{"compound": "V5Mo2", "space_group": "C2/m, no. 12", "method": "DFT (PBEsol)", "remark": "without LO-TO splitting", "maximum zone-center phonon frequency (no LO-TO splitting) [1/cm]": 283}
{"compound": "Cu2TiTe3", "space_group": "P21/m", "system": "sheet, 1 layer", "method": "SevenNet-0 (machine-learned potential)", "remark": "doubtful: it includes the strain energy of another functional's geometry", "formation energy from the elements [eV atom⁻¹]": -0.45}
{"compound": "NaAgIn2Te4", "space_group": "I-4", "system": "Cd substituting for Ag, 1 in 4", "method": "hybrid DFT (HSE06)", "remark": "doubtful: it includes the strain energy of another functional's geometry", "substitution energy E_sub [eV]": 0.47}
{"compound": "CdSe", "space_group": "Fm-3m", "system": "S substituting for Se, 1 in 27", "method": "hybrid DFT (HSE06)", "substitution energy E_sub [eV]": 0.03}